ZnTiₓGe₁₋ₓO₃ (x = 0.25) (#148), disordered solid solution by DFT-HSE06 -> computed electronic band gap 4.7 eV